At the HSE06 on r2SCAN+rVV10 geometries level, a 3-layer stack of InSe in AbbA BccB CbbC stacking (sites labeled bottom to top, uppercase for anions and lowercase for cations) (remark: not checked against measurements) shows a share of the conduction band minimum on layer 2 from the bottom of 42 % and a share of the conduction band minimum on layer 3 from the bottom of 30 %. At the rev-vdW-DF2 with spin-orbit coupling level, a MoS2/WS2/WS2 trilayer with AbA BaB AbA stacking (bottom to top) (stacking notation starts at the bottom, capitals mark anions, common in-plane lattice imposed on the layers) (remark: not checked against measurements) shows a share of the conduction band minimum on layer 2 from the bottom of 0.00 % and a share of the conduction band minimum on layer 3 from the bottom of 0.00 %. According to r2SCAN+rVV10, AbA-BcB-CbC-stacked 3-layer MoSe2 (sites labeled bottom to top, uppercase for anions and lowercase for cations) (remark: not checked against measurements) has a share of the conduction band minimum on layer 2 from the bottom of 46 % and a share of the conduction band minimum on layer 3 from the bottom of 25 %. According to rev-vdW-DF2 with spin-orbit coupling, a 3-layer stack of α-In2Se3 (fourfold side down) in AbBcA BcCaB CaAbC stacking (sites labeled bottom to top, uppercase for anions and lowercase for cations) (remark: not checked against measurements; rough, as the gap is nearly or fully closed) has a share of the conduction band minimum on layer 2 from the bottom of 5 % and a share of the conduction band minimum on layer 3 from the bottom of 50 %. According to rev-vdW-DF2 with spin-orbit coupling, a stack of α-In2Se3-type Ga2Se3 (fourfold side down), α-In2Se3-type Ga2Se3 (fourfold side down) and α-In2Se3-type Ga2Se3 (fourfold side up) (bottom to top) in AbBcA BcCaB CbAaC stacking (sites labeled bottom to top, uppercase for anions and lowercase for cations) (remark: not checked against measurements; rough, as the gap is nearly or fully closed) has a share of the conduction band minimum on layer 2 from the bottom of 12 % and a share of the conduction band minimum on layer 3 from the bottom of 3 %. According to rev-vdW-DF2 with spin-orbit coupling, a stack of MoSe2, WSe2 and WSe2 (bottom to top) in AbA BcB AbA stacking (stacking notation starts at the bottom, capitals mark anions, common in-plane lattice imposed on the layers) (remark: not checked against measurements) has a share of the conduction band minimum on layer 2 from the bottom of 32 % and a share of the conduction band minimum on layer 3 from the bottom of 15 %. At the rev-vdW-DF2 with spin-orbit coupling level, a 3-layer GaSe slab with the stacking sequence AbbA BccB CaaC (sites labeled bottom to top, uppercase for anions and lowercase for cations) (remark: not checked against measurements) shows a share of the conduction band minimum on layer 2 from the bottom of 38 % and a share of the conduction band minimum on layer 3 from the bottom of 30 %. According to HSE06 on r2SCAN+rVV10 geometries, AbA/BcB/CaC-stacked 3-layer MoS2 (sites labeled bottom to top, uppercase for anions and lowercase for cations) (remark: not checked against measurements) has a share of the conduction band minimum on layer 2 from the bottom of 0.00 % and a share of the conduction band minimum on layer 3 from the bottom of 0.00 %.